Calculated properties

NaBiZrTiO6 [Cm] by DFT-PBE → nearest-neighbor distance averaged over Ti atoms 1.717 Å, nearest-neighbor distance averaged over Zr atoms 1.905 Å